crystal  case  theory  remark  result
hydroxylated m-HfO2(-111) slab with 2.3 singly coordinated and 2.3 bridge-bonded OH groups per nm² of surface  surface O atom (bonded to H and Hf, and to B of the adsorbate; 0.1 Å above the adsorbate-free surface's top heavy atom) beside intact adsorbed BMe3, surface coverage 0.76 nm⁻²  r2SCAN+rVV10  -  bonded O–H distance 0.96 Å; bonded O–Hf distance 2.11 Å; distance from surface O to the bonded B atom of the adsorbate 1.64 Å
amorphous Ta2O5 with 4.7 OH groups/nm²  O atom (bonded to H and C, and to Ta of the surface) of intact adsorbed MeOH, surface coverage 0.79 nm⁻²  r2SCAN+rVV10  one small patch, and a learned potential made the glass; the surface is metastable, as it has a lower form  bonded O–H distance 0.96 Å; bonded O–C distance 1.45 Å; adsorbate–surface O–Ta bond length 2.32 Å; Δz above the uppermost heavy atom of the adsorbate-free surface -1.8 Å
α-Al2O3 (0001) (hydroxylated, bridging OH: 15.3 nm⁻²)  surface O atom (bonded to H and Al, and to Al of the adsorbate; 0.2 Å above the adsorbate-free surface's top heavy atom) beside the adsorbed product of the step O-AlMeCl* + O3 → O-AlCl(CH2-OOOH)* (earlier: AlMe2Cl monomer binds at O-H and loses Me as CH4), surface coverage 0.73 nm⁻²  r2SCAN+rVV10  the product may have lower forms  bonded O–H distance 0.97 Å; bonded O–Al distance 1.91 Å; distance from surface O to the bonded Al atom of the adsorbate 1.88 Å